When Sc2Se3 (space group #148) is calculated with r2SCAN, the averaged Sc self-IFC is 116 N/m and the averaged Se self-IFC is 103 N/m.